Compound  Symmetry  System  Method  Remark  Result
amorphous indium gallium zinc oxide with an atomic ratio of In:Ga:Zn = 2:3:1  -  O atom (bonded to 1 In and 2 Ga; 3.87 Å from the defect) at interstitial H (charge -1; as H on metal; nearest metals In at 1.9 Å, In at 1.9 Å, In at 2.8 Å, Ga at 3.0 Å and Ga at 3.1 Å)  r2SCAN  such values missed their lab check; a learned potential made the glass; usually not the lowest form at this charge; includes a lasting rearrangement of the glass; the sign means little, as η is near 1  C_Q(¹⁷O) 2.95 MHz; electric-field-gradient (EFG) asymmetry η 0.90
ordered Hf₀.₅Zr₀.₅O₂  #7  complex of gallium incorporated on the hafnium sublattice and yttrium incorporated on the hafnium sublattice, polar orthorhombic phase, Hf and Zr in alternate (001) planes, charge -1, spin 1/2, about C1 symmetry, nucleus: Y with 7 O at 2.15 to 2.52 Å, part of the defect, 2.52 Å from the atom with the most spin  HSE06  a lower, rearranged state exists  spin density integrated over the atom's Voronoi cell 0.002 electrons; p-projected spin magnetization within the atom's PAW sphere 0.003 electrons; d-orbital spin population in the atom's PAW sphere -0.001 electrons; f-orbital spin population in the atom's PAW sphere 0.002 electrons